Calculated properties

1. Sc2In3AlN6 (Cm): MACE-MPA-0 (machine-learned potential) volume per atom 12 Å^3/atom
2. TiAl (P4/nmm): vdW-DF-cx volume per atom 16 Å^3/atom
3. RhCo (P-3m1): PW91 heat of formation 0.1 eV atom⁻¹
4. wurtzite gallium nitride: PBEsol calculated band gap 1.9 eV; vs observed: band gap = 3.39 eV (300 K)
5. Mn6AgAlC2 (P4/mmm): PBEsol heat of formation -0.1 eV atom⁻¹
6. Ti3AlB (Pm-3m), -3.6% uniaxial strain along [110]: PBE theoretical density 3.950 g/cm³, average nearest-neighbor distance ⟨dNN⟩ 2.277 Å, minimum first-shell distance around Ti 2.111 Å, longest Ti–X distance (X = first-shell neighbor) 2.141 Å, mean lateral strain ε_lat 0.830 %
7. Ge2SiN4 (Cc), under biaxial strain of -1% in the (001) plane: PBE+D3(BJ) electron band mass 0.30 m_e
8. ordered Sc0.75Al0.25N (Pmmm): PBEsol (remark: without LO-TO splitting) ω_max(Γ) 681 cm⁻¹
9. InAlSbAs (R3m): PBEsol volume per atom 29 Å^3/atom
10. LiIn (Pm-3m): PBEsol heat of formation -0.3 eV atom⁻¹
11. TiSiC2 (P6_3mc): PET-OMAD-S (machine-learned potential) volume per atom 12 Å^3/atom
12. Cs3ScBr6 (Fm-3m): PET-OMAD-S (machine-learned potential) volume per atom 42 Å^3/atom